First-principles data

Within r2SCAN+rVV10, the etch step (*Si)CF3 + F2(g) → *SiF + CF4(g) (F2 breaking the last C-Si back bond; once the site has reacted with 2 F2; C in place of the reacting Si atom) on Si(100)-(2×1), with one F on each dimer atom (1.18 nm² cell) (remark: may include the relief of strain in an etched pit) is found to have a change in the cell's outward dipole (after the step, with any gaseous product gone, from the surface before the step) of 0.01 e Å. The etch step (*O)3Hf(OH) + HCl(g) → (*O)3HfCl + H2O(g) (HCl replacing OH; Hf in place of the reacting Si atom) on SiO2(101) surface in the α-cristobalite phase with a silanol number of 4.9 OH/nm² (single silanols) (A_cell = 1.63 nm²) was studied in r2SCAN+rVV10 (remark: the saddle covers only a later part of the step), where its change in the cell's outward dipole (at the transition state, from the surface before the step) equals -0.12 e Å.